DFT results

Q: What does r2SCAN+D3(BJ) give for a 2D sheet of Bi<sub>2</sub>Te<sub>2</sub>Se (in-plane strain: -1%, biaxial)?
A: The theoretical min. direct gap is 1.531 eV.

Q: What does GLLB-SC give for SiGe3O8 (Immm) (-1.5% biaxial strain in the (001) plane)?
A: The theoretical min. direct gap is 4.804 eV.

Q: What does PBEsol give for Al<sub>3</sub>As<sub>2</sub>Sb (I-4m2) (cell parameters taken from Ga<sub>3</sub>As<sub>2</sub>Sb)?
A: The theoretical min. direct gap is 1.145 eV.

Task: estimate the PBE+D3(BJ) result for WS<sub>2</sub> (tungsten sulfide) (P6<sub>3</sub>/mmc) (+2.4% [11-20] uniaxial strain).
Answer: theoretical min. direct gap 1.703 eV
As measured, unstrained WS2 (P63/mmc) has a smallest direct gap of 1.98 eV (300 K, A exciton transition energy, exciton binding not added).

Task: estimate the PBE0@PBE result for CsICl<sub>2</sub> (R-3m) (applied [0001]–[1-100] shear of +1.5%).
Answer: theoretical min. direct gap 4.388 eV

Task: estimate the HSE06@PBE result for Rb2KInF6 (Fm-3m).
Answer: theoretical min. direct gap 7.786 eV

Q: What does HSE06@PBE give for Zn<sub>2</sub>GaIn<sub>3</sub>O<sub>8</sub> (zinc gallium indium oxide) (R-3m) ((0001) in-plane biaxial strain of +2.4%, no out-of-plane cell relaxation)?
A: The theoretical min. direct gap is 2.681 eV.

Q: What does HSE06@PBE give for SnMgO<sub>2</sub> (tin magnesium oxide) (P4mm)?
A: The theoretical min. direct gap is 2.923 eV.

Q: What does HSE06@PBE give for KCaI<sub>3</sub> (potassium calcium iodide) (P4/mbm)?
A: The theoretical min. direct gap is 4.538 eV.

Task: estimate the PBEsol result for Bi<sub>2</sub>RuTiO<sub>6</sub> (bismuth ruthenium titanium oxide) (R-3).
Answer: theoretical min. direct gap 0.628 eV

Q: What does GLLB-SC give for a 2D sheet of GaS (gallium sulfide)?
A: The theoretical min. direct gap is 4.567 eV.

Task: estimate the PBEsol result for Bi<sub>4</sub>PO<sub>4</sub>I (C2/m) (ε<sub>biax</sub> = +2% in the (010) plane).
Answer: theoretical min. direct gap 0.357 eV

Task: estimate the PBE0@PBE result for Ag<sub>3</sub>AuI<sub>4</sub> (silver gold iodide) (P3m1) ((0001) in-plane biaxial strain of -1.5%, no out-of-plane cell relaxation).
Answer: theoretical min. direct gap 2.506 eV

Q: What does PBE give for K<sub>2</sub>CdSiSe<sub>4</sub> (I-4) (+1.5% [110] uniaxial strain)?
A: The theoretical min. direct gap is 2.017 eV.

Task: estimate the PBE0 result for ZrSnS<sub>3</sub>Se (P3m1).
Answer: theoretical min. direct gap 2.695 eV

Q: What does GW (G0W0 from PBE) give for KNaLi2Se2 (P4mm)?
A: The theoretical min. direct gap is 3.648 eV.